amorphous Ga-Zn mixed oxide with a molar Ga-to-Zn ratio of 2:1, Zn atom (with a share of the trapped electrons; neighbours O at 1.96, 2.00 and 2.05 Å; nearest metal Ga at 2.49 Å; 1.58 Å from the defect) at an O vacancy (charge 0; the missing O was bonded to 2 Ga and 1 Zn; nearest metals Ga at 1.5 Å, Ga at 1.6 Å, Zn at 1.6 Å, Zn at 3.7 Å and Ga at 3.8 Å); HSE06 ΔSCF on r2SCAN geometries (remark: not checked against measurements; a learned potential made the glass); core-electron binding energy shift ΔCEBE of Zn 2p from the Zn mean in the defect-free film 0.34 eV
underdense amorphous InGaZnO4 of density 4.75 g/cm³, Zn atom (neighbours O at 1.86, 1.93 and 1.96 Å; nearest metal In at 2.98 Å; 3.28 Å from the defect) at interstitial H (charge +1; as a hydroxyl; nearest metals Ga at 2.4 Å, Zn at 2.6 Å, In at 2.7 Å, Ga at 3.2 Å and Zn at 3.3 Å); HSE06 ΔSCF on r2SCAN geometries (remark: not checked against measurements; a learned potential made the glass; includes a lasting rearrangement of the glass; without the cell's charged background, about 0.2 eV higher per unit of positive charge); core-electron binding energy shift ΔCEBE of Zn 2p from the Zn mean in the defect-free film 0.62 eV
amorphous In-Zn mixed oxide with a molar In-to-Zn ratio of 1:2, Zn atom (neighbours O at 1.90, 1.91 and 1.96 Å; H at 1.71 Å; nearest metal Zn at 2.88 Å; 1.71 Å from the defect) at an O vacancy holding one H (charge -1; as H on metal; the missing O was bonded to 3 In and 2 Zn; nearest metals In at 1.8 Å, Zn at 2.1 Å, In at 2.3 Å, In at 2.8 Å and Zn at 2.9 Å); LAK ΔSCF on r2SCAN geometries (remark: not checked against measurements; a learned potential made the glass; it may ionize in a larger cell; metals trap two of the electrons, and in HSE06 such forms are almost never as stable as charge +1; without the cell's charged background, about 0.2 eV higher per unit of positive charge); core-electron binding energy shift ΔCEBE of Zn 2p from the Zn mean in the defect-free film 0.23 eV